First-principles data

Formula & Space group & Case & Method & Remark & Result \\
\hline
hydrogenated amorphous silicon carbon nitride (SiCN:H) with 39 at.% H (model composition Si36N22C28H54) & - & one NO molecule, deepest energy well in a single cell, centered 2.24 Å from the closest atom of the undisturbed matrix, with a closest contact of 2.24 Å between N and H & rev-vdW-DF2 on r²SCAN+rVV10 geometries & not checked against measurements; the glass is a bond-switching model; the search can miss sites where the gas takes an electron or reacts & solution energy (from the free gas, negative if bound) -0.28 eV \\
Co (cobalt metal) & Fm-3m, cubic & F in an interstitial position (F_i), ferromagnetic, most stable site, F taken from HF with release of H2 & PBEsol on rescaled RPBE geometries & not checked against measurements & solution energy (without zero-point energy) 4.29 eV; solution energy (with zero-point energy from RPBE) 4.26 eV \\
hydrogen-free silicon oxycarbide glass with 9 atomic percent carbon (simulated as Si42C10O64) & - & one CO2 molecule, deepest energy well in a single cell, centered 2.86 Å from the closest atom of the undisturbed matrix, with a closest contact of 2.86 Å between C and O & r²SCAN on r²SCAN+rVV10 geometries & not checked against measurements; the glass is a bond-switching model; for the intact gas, which may also react with the glass & solution energy (from the free gas, negative if bound) -0.23 eV \\
one In atom dissolved in the fluorosilicate dielectric (SiOF) with 7% F & - & charge +3, Fermi level at the gap centre, ⟨lowest-energy site⟩ averaged over the simulation cells & r²SCAN+rVV10 on r²SCAN geometries & not checked against measurements; the glass is a bond-switching model & solution energy (against bulk In) 7.04 eV; solution energy (against a free In atom) 4.39 eV \\
Si22C22O33H66 supercell representing low-k OSG (SiCOH) with one terminal methyl per Si & - & one CO2 molecule, deepest energy well in a single cell, centered 2.37 Å from the closest atom of the undisturbed matrix, with a closest contact of 2.54 Å between O and H & r²SCAN+rVV10 & not checked against measurements; the glass is a bond-switching model & solution energy (from the free gas, negative if bound) -0.34 eV; zero-point correction to the solution energy 0.02 eV \\
one Co atom dissolved in the fluorosilicate dielectric (SiOF) with 7% F & - & net charge 0, mean of per-cell minimum-energy sites & r²SCAN+rVV10 on r²SCAN geometries & not checked against measurements; the glass is a bond-switching model & solution energy (against bulk Co) 3.66 eV; solution energy (against a free Co atom) -1.23 eV \\
Ta5N6 & P63/mcm, hexagonal & Al in an interstitial position (Al_i) & RPBE on r²SCAN geometries & not checked against measurements & solution energy (against bulk Al) 1.14 eV \\
TaSi2 (tantalum disilicide) & P6222, hexagonal & Si-site Ni (Ni_Si) & RPBE on r²SCAN geometries & not checked against measurements & solution energy (against bulk Ni and bulk Si) 0.31 eV \\
W2N (ditungsten nitride) & I41/amd, tetragonal & W-site Cu (Cu_W) & RPBE on r²SCAN geometries & not checked against measurements; the host's order may not be its lowest & solution energy (against bulk Cu and bulk W) 0.27 eV \\
Ti2CN & I41/amd, tetragonal & Ti-site Mo (Mo_Ti), chemically ordered alloy & PBEsol on r²SCAN geometries & not checked against measurements & solution energy (against bulk Mo and bulk Ti) 2.27 eV \\
Sn atom inserted into amorphous AlN & - & net charge 0, mean of per-cell minimum-energy sites & HSE06 on r²SCAN geometries & not checked against measurements; a learned potential made the glass; the glass settled further in some cells & solution energy (against a free Sn atom) -0.52 eV \\
TiSi2 (titanium disilicide) & Fddd, orthorhombic & Ti-site Ni (Ni_Ti) & RPBE on r²SCAN geometries & not checked against measurements & solution energy (against bulk Ni and bulk Ti) 1.97 eV \\
TiN (titanium(III) nitride) & Fm-3m, cubic & Ti-site Si (Si_Ti) & RPBE on r²SCAN geometries & not checked against measurements & solution energy (against bulk Si and bulk Ti) 3.55 eV \\
Rh atom inserted into amorphous ZrB2 & - & largest-void insertion with ionic relaxation, mean of the per-site values & PBEsol on r²SCAN geometries & not checked against measurements; a learned potential made the glass & solution energy (against bulk Rh) -0.83 eV \\
interstitial In atom in borosilicate glass with a B:Si ratio of 4:15 & - & net charge 0, mean of per-cell minimum-energy sites & DD-PBE0 on r²SCAN geometries & not checked against measurements; the glass is a bond-switching model & solution energy (against a free In atom) 0.02 eV \\
NiAl (nickel monoaluminide) & Pm-3m, cubic & Ni-site Ag (Ag_Ni), element-rich limits at μ_i = μ_i(pure element) or where a vacancy formation energy reaches zero, other compounds neglected & r2SCAN & not checked against measurements & solution energy (Ni-rich, Ag from bulk Ag) 1.83 eV; solution energy (Al-rich, Ag from bulk Ag) 0.78 eV \\
RuTi & Pm-3m & Co on Ti's site, rich limits set by the pure elements or spontaneous vacancies, ignoring other compounds & PBEsol on r²SCAN geometries & not checked against measurements & solution energy (Ru-rich, Co from bulk Co) 0.74 eV; solution energy (Ti-rich, Co from bulk Co) 2.25 eV \\
bond-switching model of amorphous SiO2 at normal density & - & one CO molecule, deepest energy well in a single cell, centered 3.27 Å from the closest atom of the undisturbed matrix, with a closest contact of 3.09 Å between C and O & rev-vdW-DF2 on r²SCAN+rVV10 geometries & not checked against measurements; the glass is a bond-switching model & solution energy (from the free gas, negative if bound) -0.31 eV \\
NbC (columbium carbide) & Fm-3m, cubic & Nb-site W (W_Nb) & PBEsol on r²SCAN geometries & not checked against measurements; the ideal crystal is unstable in this method & solution energy (against bulk W and bulk Nb) 1.54 eV \\
an extra K atom in amorphous Y2O3 & - & charge +1, Fermi level at mid-gap, mean over cells' lowest sites & r²SCAN+rVV10 on r²SCAN geometries & not checked against measurements; a learned potential made the glass; the glass settled further in some cells & solution energy (against bulk K) -0.96 eV; solution energy (against a free K atom) -1.88 eV \\
RhAl (rhodium aluminide) & Pm-3m, cubic & Cl bound to the Rh vacancy, Cl coordinated by 8 Al and 5 Rh, vacancy formation energy included, Cl from HCl releasing H2, removed Rh referenced to elemental Rh & r2SCAN & not checked against measurements & solution energy (without zero-point energy) 5.81 eV; solution energy (with zero-point energy) 5.79 eV \\
Rh atom inserted into amorphous W4N & - & largest-void insertion with ionic relaxation, mean of the per-site values & PBEsol on r²SCAN geometries & not checked against measurements; a learned potential made the glass & solution energy (against bulk Rh) 0.33 eV \\
Cu atom inserted into amorphous Hf2Si2O5N2 & - & net charge 0, mean of per-cell minimum-energy sites & DD-PBE0 on r²SCAN geometries & not checked against measurements; a learned potential made the glass; charge or spin leaves the guest in some cells & solution energy (against a free Cu atom) -1.14 eV \\
CH2-bridged OSG (SiCOH) with CH2 at 25% of the bridging sites (modeled as Si32C16O48H32) & - & one Xe atom, deepest energy well in a single cell, centered 3.41 Å from the closest atom of the undisturbed matrix, with a closest contact of 3.42 Å between Xe and H & rev-vdW-DF2 on r²SCAN+rVV10 geometries & not checked against measurements; the glass is a bond-switching model & solution energy (from the free gas, negative if bound) -0.40 eV \\
Al interstitial in hydrogenated amorphous silicon carbonitride (a-SiCN:H, 39 at.% H) & - & charge +1, Fermi level at the gap centre, ⟨lowest-energy site⟩ averaged over the simulation cells & HSE06 on r²SCAN geometries & not checked against measurements; the glass is a bond-switching model; the glass settled further in some cells & solution energy (against a free Al atom) -3.17 eV \\
organosilicate glass (SiCOH) with two methyl groups to three Si (modelled as Si27C18O45H54) & - & one CO molecule, at one cell's lowest site, centred 2.99 Å from the nearest atom of the undisturbed glass, closest contact C to H 2.83 Å & r²SCAN on r²SCAN+rVV10 geometries & not checked against measurements; the glass is a bond-switching model & solution energy (from the free gas, negative if bound) -0.10 eV \\
WC & P-6m2 & interstitial H, most stable site, H next to 3 W and 6 C, H taken from H2 gas & r²SCAN+rVV10 on rescaled r²SCAN geometries & not checked against measurements & solution energy (without zero-point energy) 0.56 eV; solution energy (with zero-point energy from r2SCAN) 0.71 eV \\
Ir (iridium) & Fm-3m, cubic & La substitutional (La_Ir) & RPBE on r²SCAN geometries & not checked against measurements; may not be converged with the cell's size & solution energy (against bulk La) 1.66 eV \\
TiAl & P4/mmm & interstitial O, most stable site, O next to 1 Al and 4 Ti, O taken from O2 gas & PBEsol on rescaled r²SCAN geometries & not checked against measurements; run without spin, though r2SCAN would give the crystal moments & solution energy (without zero-point energy) -3.73 eV; solution energy (with zero-point energy from r2SCAN) -3.69 eV \\
Sr dissolved interstitially in low-k organosilicate glass (SiCOH) with two CH3 groups for every three Si & - & net charge 0, mean of per-cell minimum-energy sites & DD-PBE0 on r²SCAN geometries & not checked against measurements; the glass is a bond-switching model & solution energy (against a free Sr atom) -1.26 eV \\
interstitial metal impurity, La, in hydrogenated amorphous Si with 10 at.% H & - & charge +1, Fermi level at the gap centre, ⟨lowest-energy site⟩ averaged over the simulation cells & r²SCAN+rVV10 on r²SCAN geometries & not checked against measurements; a learned potential made the glass; the glass settled further in some cells & solution energy (against bulk La) -2.23 eV; solution energy (against a free La atom) -6.44 eV \\
one Bi atom dissolved in the fluorosilicate dielectric (SiOF) with 7% F & - & charge +1, Fermi level at the gap centre, ⟨lowest-energy site⟩ averaged over the simulation cells & r²SCAN+rVV10 on r²SCAN geometries & not checked against measurements; the glass is a bond-switching model & solution energy (against bulk Bi) 2.42 eV; solution energy (against a free Bi atom) -0.12 eV \\